DFT results

| Crystal | Symmetry | Case | Functional | Remark | Highest zone-center phonon [cm⁻¹] |
|---|---|---|---|---|---|
| Cu4As | I4/m | - | PET-OMAD-S (machine-learned potential) | without LO-TO splitting | 197 |
| HfCoNiSi₃ | R3m, #160 | external pressure of 8 GPa | r2SCAN | without LO-TO splitting | 372 |
| ordered MoGe₀.₅Si₁.₅ | C2, #5 | - | PBEsol | without LO-TO splitting | 395 |
| InGa₂N₂As | Imm2, #44 | +1.5% biaxial strain parallel to (001) | r2SCAN | without LO-TO splitting | 527 |